Relaxed structures from a DFT study of N on Si's site near the interface of SiO2 on the polar faces of 4H-SiC

They can include metastable forms and reference structures, such as a clean host or a free molecule. Learned potentials proposed many of the starting structures, and made any amorphous part.

A periodic cell (C91H8NO63Si119, charge -2, net moment 1 μB), relaxed in r2SCAN:
282
Lattice="11.0972 0 0 -0.4268 11.089 0 -0.8096 0.6209 25.9901" pbc="T T T"
C 4.119 4.709 0.515
C 6.228 7.048 0.636
C 3.145 7.65 0.607
C 8.132 9.004 0.618
C 7.95 1.086 0.732
C 4.959 1.696 0.653
C 0.964 5.293 0.706
C 10.805 0.061 0.772
C 1.908 2.381 0.773
C 10.049 3.001 0.836
C 7.173 4.022 0.809
C 0.09 8.207 0.822
C 5.26 9.877 0.766
C 2.282 10.556 0.755
C 7.545 7.68 1.08
Si 3.646 2.946 1.232
Si 2.719 5.876 1.156
Si 6.995 10.372 1.234
Si 6.65 2.279 1.346
Si 5.859 5.255 1.289
Si 10.44 6.386 1.253
Si 4.847 8.142 1.304
Si 1.803 8.781 1.325
Si 1.429 0.655 1.372
Si 0.617 3.589 1.38
Si 9.905 9.404 1.361
Si 4.004 11.087 1.351
Si 9.631 1.35 1.5
Si 8.936 4.461 1.494
N 8.347 6.969 1.935
C 2.756 5.85 3.12
C 6.599 2.166 3.238
C 3.628 2.915 3.166
C 5.758 5.143 3.198
C 4.883 8.083 3.194
C 1.891 8.797 3.221
C 7.029 10.314 3.168
C 4.023 11.047 3.233
C 1.459 0.666 3.26
C 9.597 1.37 3.345
C 0.622 3.61 3.276
C -0.251 6.545 3.266
C 9.978 9.496 3.26
C 8.739 4.321 3.368
C 7.952 7.259 3.362
Si 6.169 0.432 3.833
Si 3.177 1.188 3.841
Si 5.322 3.409 3.826
Si 2.337 4.136 3.809
Si 4.454 6.351 3.799
Si 1.45 7.05 3.795
Si 6.623 8.552 3.784
Si 3.598 9.304 3.835
Si 0.204 1.898 3.912
Si 8.305 2.623 3.906
Si 10.446 4.856 3.902
Si 7.464 5.562 3.915
Si 9.632 7.777 3.933
Si 0.601 10.014 3.855
Si 8.724 10.732 3.886
C 6.172 0.41 5.745
C 5.319 3.381 5.746
C 2.348 4.123 5.738
C 4.461 6.34 5.726
C 1.495 7.065 5.736
C 6.604 8.548 5.72
C 3.61 9.299 5.747
C 3.185 1.172 5.758
C 0.202 1.891 5.802
C 8.3 2.608 5.8
C 10.453 4.84 5.806
C 7.445 5.573 5.809
C 9.611 7.803 5.825
C 0.622 10.025 5.77
C 8.728 10.741 5.785
Si 4.895 8.062 6.347
Si 1.482 0.662 6.39
Si 9.582 1.38 6.387
Si 6.589 2.13 6.372
Si 3.617 2.893 6.374
Si 0.644 3.624 6.381
Si 8.738 4.343 6.386
Si 5.732 5.107 6.369
Si 2.765 5.846 6.364
Si -0.202 6.568 6.38
Si 7.88 7.317 6.366
Si 1.908 8.786 6.365
Si 10.018 9.523 6.405
Si 7.019 10.263 6.375
Si 4.038 11.02 6.369
C 1.483 0.665 8.297
C 9.583 1.384 8.273
C 6.581 2.122 8.269
C 3.617 2.882 8.29
C 0.651 3.62 8.275
C 8.737 4.348 8.277
C 5.723 5.107 8.264
C 2.763 5.838 8.284
C -0.203 6.575 8.271
C 7.866 7.33 8.257
C 4.891 8.061 8.264
C 1.91 8.793 8.278
C 10.017 9.537 8.301
C 7.016 10.274 8.287
C 4.037 11.017 8.285
Si 6.994 3.854 8.843
Si 9.168 6.11 8.835
Si 7.876 0.912 8.911
Si 4.884 1.648 8.934
Si 1.915 2.395 8.923
Si 10.045 3.1 8.858
Si 4.033 4.606 8.918
Si 1.059 5.341 8.914
Si 6.167 6.829 8.889
Si 3.192 7.563 8.907
Si 0.203 8.297 8.903
Si 8.3 9.043 8.905
Si 5.311 9.78 8.912
Si 2.334 10.517 8.907
Si -0.659 11.263 8.914
C 10.054 3.092 10.728
C 6.984 3.846 10.703
C 9.163 6.118 10.693
C 7.879 0.92 10.835
C 1.911 2.405 10.841
C 4.037 4.607 10.837
C 1.054 5.34 10.835
C 6.166 6.829 10.798
C 3.194 7.566 10.828
C 0.196 8.294 10.805
C 8.297 9.045 10.81
C 5.31 9.782 10.831
C 2.329 10.521 10.809
C -0.664 11.273 10.814
C 4.881 1.648 10.876
Si 8.733 4.352 11.111
Si 1.475 0.672 11.415
Si 5.77 5.091 11.396
Si -0.256 6.56 11.405
Si 7.882 7.299 11.396
Si 1.898 8.797 11.422
Si 10.015 9.541 11.404
Si 7.021 10.278 11.444
Si 9.588 1.423 11.457
Si 6.606 2.161 11.455
Si 3.602 2.898 11.504
Si 0.607 3.619 11.462
Si 2.765 5.842 11.46
Si 4.901 8.059 11.465
Si 4.022 10.996 11.479
C 8.738 4.338 12.84
C 1.477 0.675 13.278
C 5.814 5.081 13.285
C -0.286 6.534 13.317
C 7.899 7.271 13.302
C 1.878 8.796 13.304
C 10.015 9.557 13.281
C 7.02 10.279 13.34
C 9.583 1.451 13.445
C 6.618 2.176 13.398
C 0.565 3.625 13.423
C 2.782 5.859 13.375
C 4.917 8.056 13.418
C 4.019 10.98 13.41
C 3.582 2.92 13.478
Si 7.635 5.438 13.812
Si 8.355 2.878 13.895
Si 10.195 4.792 13.865
Si 4.552 6.3 13.933
Si 1.42 7.074 13.907
Si 9.594 7.815 13.864
Si 0.616 10.044 13.895
Si 8.728 10.777 13.941
Si 6.168 0.426 13.971
Si 3.163 1.146 13.971
Si 0.224 1.874 13.998
Si 5.347 3.413 13.974
Si 6.659 8.527 13.974
Si 3.554 9.218 14.038
Si 2.246 4.195 14.053
C 8.719 4.406 15.165
H 1.261 7.153 15.355
O 9.532 7.949 15.5
O 0.665 10.212 15.546
O 6.06 0.427 15.59
O 2.956 1.023 15.606
O 5.508 3.629 15.611
O 4.785 6.17 15.568
O 6.98 8.569 15.614
O 8.73 10.523 15.578
O 0.428 1.664 15.664
O 1.99 4.482 15.674
O 3.319 8.951 15.662
Si 8.478 9.013 16.144
Si 1.526 0.547 16.227
H 8.698 4.447 16.251
Si 5.18 4.92 16.532
Si 6.209 0.764 17.147
H 10.393 1.775 17.077
Si 2.391 5.136 17.109
O 2.435 6.753 17.108
Si 3.066 8.253 17.118
O 7.44 1.794 17.317
O 3.873 4.576 17.423
O 4.87 1.494 17.713
O 6.267 5.293 17.664
O 8.737 8.971 17.714
O 4.529 8.187 17.79
O 1.209 11.511 17.828
O 10.009 1.555 17.938
O 6.049 10.428 17.889
O 2.072 9.11 18.069
O 1.487 4.591 18.334
Si 8.6 2.171 18.382
O 8.71 3.795 18.509
Si 5.553 9.08 18.65
O 8.931 6.498 18.707
Si 1.448 10.33 18.941
Si 8.37 8.003 18.953
Si 4.538 2.231 19.124
O 6.757 8.081 19.053
O 2.976 2.614 19.267
Si 5.875 5.048 19.261
O 5.476 3.493 19.411
Si 8.697 5.088 19.492
O 0.029 10.021 19.633
Si 1.87 3.717 19.665
H 4.826 5.945 19.732
O 8.161 1.472 19.77
O 4.807 9.55 19.988
O 7.22 5.236 20.141
O 4.959 1.156 20.238
O 0.515 3.006 20.195
O 2.47 10.686 20.163
O 9.018 8.606 20.285
O 9.802 4.878 20.637
Si 4.023 10.779 20.665
Si 10.074 9.704 20.828
O 2.436 4.662 20.876
Si 8.652 1.188 21.285
Si -0.516 3.618 21.31
O 9.237 11.006 21.299
O 9.511 2.495 21.726
O 1.056 6.71 21.73
O -0.231 9.031 22.058
O 7.309 0.962 22.171
Si 1.662 5.271 22.187
O 4.465 10.72 22.208
O 0.425 4.228 22.489
Si 0.193 7.638 22.756
Si 5.585 11.564 23.052
O 9.984 6.781 23.185
O 2.558 5.542 23.495
O 5.206 1.618 23.814
O 1.152 7.927 24.02
O 4.106 3.741 24.221
O 8.795 4.578 24.212
O 3.922 8.226 24.213
O 6.709 8.246 24.179
O 6.112 10.638 24.232
O 9.739 2.094 24.338
O 5.085 6.041 24.291
O 2.341 10.143 24.31
O 8.667 10.451 24.287
O -0.028 11.31 24.32
O 2.631 1.604 24.386
Si 3.697 5.222 24.628
Si 9.653 5.968 24.561
Si 4.076 2.25 24.771
Si 5.328 7.578 24.762
Si 2.432 8.591 24.758
Si 7.297 9.686 24.769
Si 1.47 11.348 24.913
Si 9.6 11.675 24.901
Si 8.796 3.196 25.11
O 0.007 5.579 25.245
O 7.426 2.203 25.326
O 8.926 6.964 25.582
H 0.999 3.033 25.669
H 6.41 4.63 25.705
H -0.72 8.843 25.716
H 4.419 10.504 25.662

A periodic cell (C91H8NO63Si119, net moment 1 μB), relaxed in r2SCAN:
282
Lattice="11.0972 0 0 -0.4268 11.089 0 -0.8096 0.6209 25.9901" pbc="T T T"
C 4.057 4.677 0.515
C 4.93 1.646 0.642
N 8.323 9.342 0.608
C 7.952 1.093 0.742
C 0.899 5.354 0.749
C 3.2 7.64 0.652
C 2.32 10.573 0.744
C 10.868 0.164 0.751
C 1.885 2.422 0.753
C 10 3.092 0.792
C 7.013 3.894 0.797
C 6.369 6.858 0.832
C 0.128 8.313 0.78
C 5.342 9.821 0.775
C 9.005 6.137 0.965
Si 3.627 2.922 1.23
Si 2.727 5.88 1.18
Si 7.06 10.376 1.242
Si 5.747 5.136 1.331
Si 1.882 8.83 1.333
Si 9.939 9.557 1.325
Si 4.044 11.043 1.349
Si 1.468 0.692 1.368
Si 6.582 2.19 1.361
Si 0.59 3.609 1.385
Si 8.701 4.313 1.437
Si 4.954 8.084 1.357
Si 9.632 1.399 1.49
Si 10.781 6.63 1.464
C 7.763 6.874 1.554
C 2.737 5.845 3.129
C 7.85 7.245 3.068
C 1.462 0.671 3.249
C 6.583 2.143 3.244
C 3.61 2.897 3.16
C 5.71 5.094 3.217
C 4.872 8.068 3.221
C 1.889 8.806 3.219
C 9.969 9.52 3.209
C 7.039 10.305 3.156
C 4.029 11.031 3.228
C 9.596 1.389 3.325
C 0.61 3.613 3.263
C 8.721 4.332 3.294
C -0.233 6.574 3.299
Si 6.166 0.415 3.848
Si 3.177 1.174 3.848
Si 2.332 4.125 3.822
Si 4.437 6.334 3.826
Si 1.483 7.074 3.848
Si 9.543 7.792 3.826
Si 6.604 8.544 3.77
Si 0.204 1.896 3.915
Si 8.288 2.617 3.903
Si 5.295 3.374 3.853
Si 10.433 4.839 3.898
Si 7.42 5.569 3.857
Si 3.597 9.305 3.853
Si 0.598 10.024 3.854
Si 8.718 10.75 3.881
C 6.164 0.403 5.743
C 2.335 4.121 5.734
C 7.431 5.587 5.748
C 4.443 6.336 5.727
C 1.482 7.071 5.743
C 9.556 7.8 5.728
C 6.597 8.546 5.692
C 3.598 9.298 5.748
C 3.176 1.165 5.753
C 0.193 1.894 5.79
C 8.287 2.62 5.779
C 5.303 3.369 5.75
C 10.434 4.843 5.772
C 0.605 10.023 5.754
C 8.717 10.751 5.763
Si 1.471 0.661 6.395
Si 9.572 1.388 6.385
Si 6.577 2.125 6.379
Si 3.602 2.885 6.388
Si 0.632 3.624 6.382
Si 8.718 4.353 6.375
Si 5.719 5.103 6.362
Si 2.751 5.841 6.381
Si -0.233 6.578 6.356
Si 7.854 7.317 6.353
Si 4.883 8.061 6.351
Si 1.897 8.795 6.38
Si 9.995 9.522 6.379
Si 7.011 10.262 6.375
Si 4.03 11.018 6.383
C 5.718 5.107 8.245
C -0.224 6.583 8.237
C 7.855 7.329 8.232
C 1.472 0.665 8.287
C 9.571 1.385 8.257
C 6.573 2.12 8.262
C 3.604 2.881 8.287
C 0.636 3.625 8.26
C 8.723 4.353 8.251
C 2.751 5.84 8.279
C 4.884 8.062 8.253
C 1.899 8.796 8.273
C 10.003 9.528 8.269
C 7.008 10.271 8.274
C 4.028 11.017 8.282
Si 6.985 3.853 8.841
Si 9.154 6.112 8.827
Si 7.867 0.91 8.913
Si 4.875 1.648 8.941
Si 1.901 2.397 8.926
Si 10.032 3.102 8.854
Si 4.024 4.605 8.92
Si 1.043 5.346 8.909
Si 6.157 6.829 8.886
Si 3.183 7.566 8.911
Si 0.19 8.299 8.897
Si 8.29 9.041 8.9
Si 5.303 9.78 8.917
Si 2.325 10.52 8.914
Si -0.671 11.259 8.905
C 10.044 3.093 10.716
C 6.978 3.846 10.692
C 9.155 6.119 10.677
C 7.872 0.919 10.826
C 1.901 2.407 10.834
C 4.031 4.608 10.828
C 1.044 5.343 10.821
C 6.16 6.829 10.786
C 3.188 7.568 10.821
C 0.188 8.295 10.791
C 8.29 9.044 10.798
C 5.305 9.783 10.825
C 2.322 10.523 10.805
C -0.673 11.271 10.799
C 4.873 1.649 10.871
Si 8.726 4.353 11.109
Si 1.466 0.673 11.415
Si 5.765 5.091 11.395
Si -0.264 6.561 11.403
Si 7.875 7.299 11.395
Si 1.891 8.799 11.424
Si 10.008 9.541 11.402
Si 7.014 10.278 11.446
Si 9.581 1.423 11.456
Si 6.6 2.162 11.456
Si 3.594 2.9 11.506
Si 0.598 3.621 11.462
Si 2.758 5.844 11.459
Si 4.896 8.06 11.467
Si 4.017 10.996 11.484
C 8.734 4.34 12.834
C 1.472 0.677 13.274
C 5.81 5.081 13.277
C -0.29 6.535 13.308
C 7.895 7.272 13.294
C 1.874 8.797 13.301
C 10.012 9.559 13.274
C 7.015 10.28 13.338
C 9.58 1.452 13.438
C 6.615 2.177 13.39
C 0.561 3.627 13.42
C 2.778 5.86 13.368
C 4.915 8.055 13.413
C 4.016 10.98 13.408
C 3.578 2.921 13.471
Si 7.631 5.439 13.809
Si 8.351 2.879 13.891
Si 10.19 4.794 13.863
Si 4.55 6.299 13.932
Si 1.416 7.073 13.907
Si 9.591 7.816 13.86
Si 0.613 10.045 13.898
Si 8.725 10.778 13.94
Si 6.164 0.43 13.977
Si 3.159 1.147 13.971
Si 0.222 1.874 14.002
Si 5.344 3.413 13.972
Si 6.658 8.528 13.977
Si 3.553 9.217 14.041
Si 2.243 4.197 14.055
C 8.714 4.407 15.16
H 1.257 7.147 15.356
O 9.534 7.95 15.492
O 0.669 10.214 15.546
O 6.051 0.45 15.595
O 2.956 1.028 15.604
O 5.51 3.626 15.605
O 4.791 6.165 15.563
O 6.986 8.57 15.612
O 8.732 10.525 15.574
O 0.428 1.661 15.665
O 1.995 4.485 15.675
O 3.328 8.949 15.662
Si 8.486 9.015 16.146
Si 1.531 0.547 16.235
H 8.693 4.449 16.246
Si 5.189 4.916 16.531
H 10.395 1.758 17.092
Si 2.404 5.14 17.111
O 2.454 6.757 17.107
Si 3.089 8.254 17.125
Si 6.216 0.768 17.157
O 7.438 1.812 17.325
O 3.884 4.57 17.422
O 6.282 5.289 17.657
O 8.764 8.973 17.714
O 4.877 1.469 17.765
O 4.553 8.194 17.796
O 1.226 11.511 17.838
O 6.084 10.426 17.876
O 10.008 1.54 17.952
O 2.101 9.114 18.081
O 1.506 4.598 18.345
Si 8.604 2.174 18.389
O 8.738 3.794 18.535
Si 5.589 9.084 18.647
O 8.966 6.5 18.717
Si 8.405 8.006 18.956
Si 1.489 10.335 18.955
O 6.792 8.085 19.058
Si 4.562 2.235 19.166
O 3.004 2.638 19.324
Si 5.895 5.054 19.256
O 5.508 3.497 19.422
Si 8.716 5.096 19.503
Si 1.885 3.738 19.682
H 4.839 5.946 19.724
O 0.081 10.023 19.673
O 8.158 1.471 19.779
O 4.863 9.569 19.993
O 7.236 5.254 20.143
O 0.533 3.023 20.22
O 2.519 10.685 20.178
O 4.98 1.181 20.311
O 9.064 8.603 20.293
O 9.805 4.891 20.674
Si 4.071 10.78 20.685
Si -0.994 9.711 20.84
O 2.411 4.712 20.9
Si 8.673 1.187 21.277
Si -0.51 3.622 21.321
O 9.26 11.01 21.309
O 9.522 2.494 21.737
O 0.96 6.704 21.825
O -0.229 9.066 22.117
O 7.356 0.952 22.208
Si 1.634 5.28 22.216
O 4.534 10.681 22.239
O 0.416 4.221 22.535
Si 0.158 7.682 22.835
Si 5.626 11.566 23.067
O 9.875 6.94 23.325
O 2.564 5.569 23.516
O 5.22 1.636 23.792
O 8.757 4.548 24.134
O 1.181 7.939 24.078
O 4.124 3.755 24.248
O 9.758 2.112 24.322
O 2.407 10.131 24.336
O 8.743 10.435 24.322
O 6.169 10.742 24.335
O 0.017 11.313 24.314
O 2.643 1.61 24.357
O 5.129 6.047 24.37
O 4.028 8.227 24.428
O 6.74 8.358 24.361
Si 3.71 5.239 24.626
Si 9.458 5.982 24.56
Si 4.088 2.247 24.744
Si 2.486 8.581 24.803
Si 10.079 0.613 24.877
Si 5.444 7.548 24.933
Si 7.344 9.798 24.878
Si 1.517 11.345 24.89
Si 8.772 3.187 25.053
O 7.432 2.192 25.331
O -0.195 5.756 25.315
O 8.373 6.796 25.491
H 0.992 3.05 25.647
H 6.243 4.5 25.694
H -0.676 8.856 25.676
H 4.473 10.438 25.675

A periodic cell (C91H8NO63Si119, charge +1), relaxed in r2SCAN:
282
Lattice="11.0972 0 0 -0.4268 11.089 0 -0.8096 0.6209 25.9901" pbc="T T T"
O 9.647 5.667 0.35
C 4.156 4.693 0.514
C 8.159 9.011 0.464
C 4.962 1.679 0.628
C 3.206 7.637 0.615
C 10.837 0.038 0.732
C 7.986 1.054 0.71
C 1.937 2.366 0.75
C 7.135 3.959 0.719
C 6.305 7.049 0.657
C 0.15 8.232 0.741
C 5.292 9.87 0.743
C 2.317 10.554 0.731
C 10.093 2.985 0.798
C 1.084 5.267 0.777
C 7.611 7.743 1.038
Si 3.674 2.926 1.236
Si 2.836 5.865 1.194
Si 7.016 10.352 1.21
Si 6.634 2.21 1.321
Si 8.848 4.251 1.317
Si 5.865 5.225 1.284
Si 4.89 8.153 1.317
Si 1.892 8.809 1.317
Si 9.899 9.39 1.348
Si 4.031 11.077 1.341
Si 1.459 0.635 1.36
Si 0.681 3.543 1.414
Si -0.182 6.537 1.373
Si 9.668 1.304 1.49
N 8.393 7.406 2.017
C 2.792 5.84 3.127
C 7.064 10.28 3.139
C 1.483 0.653 3.238
C 6.628 2.153 3.2
C 3.648 2.898 3.153
C 8.793 4.368 3.18
C 5.776 5.114 3.173
C -0.225 6.543 3.225
C 4.905 8.075 3.193
C 1.912 8.793 3.201
C 9.999 9.491 3.238
C 4.05 11.037 3.215
C 9.628 1.361 3.316
C 0.657 3.588 3.272
C 7.918 7.25 3.376
Si 6.196 0.416 3.829
Si 3.201 1.173 3.844
Si 5.337 3.384 3.824
Si 2.376 4.119 3.828
Si 4.487 6.342 3.82
Si 1.517 7.058 3.823
Si 6.613 8.553 3.849
Si 3.62 9.303 3.846
Si 0.234 1.875 3.92
Si 8.336 2.618 3.852
Si 10.485 4.827 3.884
Si 7.469 5.536 3.886
Si 9.624 7.79 3.94
Si 0.622 10.014 3.859
Si 8.745 10.725 3.888
C 6.194 0.408 5.723
C 3.202 1.167 5.743
C 8.325 2.631 5.735
C 5.336 3.376 5.723
C 2.367 4.118 5.729
C 4.483 6.337 5.718
C 1.508 7.061 5.72
C 6.612 8.554 5.735
C 3.625 9.295 5.738
C 0.221 1.886 5.786
C 10.464 4.843 5.756
C 7.468 5.569 5.759
C 9.631 7.799 5.801
C 0.638 10.022 5.754
C 8.742 10.74 5.766
Si 1.501 0.659 6.398
Si 9.598 1.385 6.377
Si 6.609 2.132 6.359
Si 3.635 2.885 6.381
Si 0.661 3.619 6.38
Si 8.754 4.347 6.38
Si 5.75 5.1 6.367
Si 2.785 5.838 6.375
Si -0.188 6.567 6.386
Si 7.895 7.315 6.37
Si 4.903 8.06 6.371
Si 1.923 8.79 6.376
Si 10.035 9.527 6.409
Si 7.035 10.27 6.393
Si 4.057 11.02 6.376
C 9.59 1.388 8.247
C 6.599 2.124 8.242
C 8.75 4.35 8.248
C 5.74 5.107 8.242
C 7.877 7.327 8.238
C 1.494 0.665 8.283
C 3.631 2.882 8.276
C 0.66 3.623 8.253
C 2.774 5.839 8.271
C -0.192 6.572 8.252
C 4.9 8.061 8.26
C 1.921 8.791 8.265
C 10.027 9.535 8.284
C 7.028 10.277 8.279
C 4.051 11.017 8.271
Si 7.007 3.853 8.838
Si 9.178 6.109 8.834
Si 7.887 0.915 8.913
Si 4.898 1.649 8.934
Si 1.926 2.396 8.922
Si 10.055 3.101 8.854
Si 4.047 4.605 8.919
Si 1.07 5.341 8.917
Si 6.177 6.828 8.893
Si 3.201 7.563 8.916
Si 0.212 8.298 8.904
Si 8.309 9.044 8.907
Si 5.321 9.782 8.921
Si 2.346 10.519 8.91
Si -0.65 11.265 8.91
C 10.059 3.095 10.712
C 6.992 3.848 10.687
C 9.169 6.119 10.679
C 7.884 0.923 10.822
C 1.916 2.408 10.826
C 4.044 4.608 10.825
C 1.06 5.342 10.822
C 6.172 6.83 10.787
C 3.199 7.567 10.82
C 0.2 8.295 10.791
C 8.3 9.046 10.799
C 5.315 9.784 10.824
C 2.334 10.523 10.797
C -0.661 11.275 10.798
C 4.888 1.65 10.862
Si 8.739 4.354 11.11
Si 1.479 0.675 11.411
Si 5.777 5.093 11.397
Si -0.251 6.561 11.406
Si 7.887 7.3 11.399
Si 1.902 8.8 11.422
Si 10.018 9.543 11.401
Si 7.024 10.281 11.447
Si 9.592 1.426 11.456
Si 6.612 2.164 11.456
Si 3.607 2.9 11.505
Si 0.611 3.621 11.46
Si 2.77 5.843 11.461
Si 4.906 8.061 11.47
Si 4.026 10.999 11.481
C 8.739 4.341 12.834
C 1.476 0.679 13.267
C 5.815 5.084 13.278
C -0.286 6.537 13.307
C 7.9 7.275 13.296
C 1.877 8.799 13.293
C 10.013 9.56 13.269
C 7.018 10.285 13.336
C 9.582 1.455 13.428
C 6.619 2.181 13.388
C 0.565 3.628 13.409
C 2.783 5.861 13.366
C 4.917 8.059 13.413
C 4.016 10.984 13.403
C 3.582 2.921 13.471
Si 7.637 5.441 13.81
Si 8.355 2.881 13.89
Si 10.196 4.795 13.861
Si 4.551 6.303 13.932
Si 1.421 7.077 13.903
Si 9.595 7.819 13.863
Si 0.613 10.046 13.887
Si 8.728 10.783 13.936
Si 6.162 0.435 13.972
Si 3.158 1.147 13.976
Si 0.222 1.877 13.989
Si 5.346 3.417 13.973
Si 6.659 8.532 13.976
Si 3.551 9.222 14.038
Si 2.243 4.198 14.051
C 8.721 4.409 15.159
H 1.257 7.157 15.348
O 9.533 7.959 15.495
O 0.65 10.212 15.534
O 6.025 0.458 15.586
O 2.935 1.02 15.608
O 0.411 1.668 15.65
O 5.504 3.637 15.605
O 4.775 6.172 15.564
O 6.982 8.58 15.611
O 8.733 10.534 15.57
O 1.974 4.486 15.667
O 3.303 8.957 15.655
Si 8.482 9.025 16.144
Si 1.498 0.547 16.224
H 8.702 4.453 16.245
Si 5.164 4.922 16.532
Si 6.16 0.813 17.143
H 10.364 1.796 17.055
Si 2.374 5.143 17.104
O 2.426 6.757 17.097
Si 3.034 8.264 17.113
O 7.395 1.845 17.3
O 3.853 4.57 17.417
O 4.823 1.558 17.71
O 6.245 5.308 17.666
O 8.741 8.988 17.716
O 4.487 8.226 17.805
O 1.137 11.506 17.83
O 9.974 1.587 17.915
O 5.997 10.478 17.891
O 2.01 9.104 18.053
O 1.46 4.62 18.337
Si 8.566 2.202 18.355
O 8.689 3.818 18.542
Si 5.527 9.117 18.643
O 8.918 6.516 18.719
Si 8.345 8.019 18.943
Si 1.396 10.32 18.931
O 6.733 8.112 19.027
Si 4.503 2.288 19.129
O 2.95 2.688 19.35
Si 5.845 5.088 19.262
O 5.453 3.534 19.442
Si 8.661 5.117 19.509
O 8.125 1.474 19.734
Si 1.811 3.775 19.686
H 4.79 5.987 19.721
O 0.021 9.985 19.714
O 4.811 9.579 20.009
O 2.439 10.704 20.125
O 4.934 1.187 20.222
O 0.464 3.038 20.218
O 7.184 5.286 20.154
O 8.967 8.605 20.304
Si 3.98 10.811 20.615
O 9.741 4.903 20.696
O 2.276 4.776 20.918
Si 10.01 9.7 20.855
Si 8.599 1.195 21.238
Si -0.586 3.616 21.32
O 9.185 11.018 21.306
O 9.433 2.5 21.736
O 0.722 6.662 21.966
O 7.255 0.978 22.139
O -0.415 9.039 22.187
O 4.345 10.783 22.19
Si 1.51 5.272 22.266
O 0.326 4.172 22.573
Si 0.009 7.706 22.964
Si 5.524 11.571 22.973
O 2.487 5.567 23.539
O 9.762 7.047 23.718
O 5.243 1.609 23.866
O 1.107 7.994 24.121
O 6.058 10.555 24.093
O 4.086 3.746 24.202
O 3.954 8.213 24.225
O 6.781 8.176 24.178
O 8.673 10.462 24.218
O 9.82 2.08 24.305
O 8.763 4.564 24.267
O 5.089 6.029 24.327
O 2.421 10.148 24.322
O 0.006 11.234 24.307
O 2.621 1.612 24.365
Si 3.674 5.225 24.602
Si 7.287 9.703 24.627
Si 4.069 2.25 24.738
Si 5.361 7.572 24.747
Si 9.605 5.857 24.793
Si 2.466 8.595 24.757
Si 9.638 11.643 24.848
Si 1.506 11.336 24.88
Si 8.834 3.112 25.067
O 7.488 2.132 25.308
O 0.026 5.601 25.332
H 1.027 3.021 25.647
H 6.304 4.543 25.615
H -0.646 8.861 25.637
H 4.446 10.488 25.639
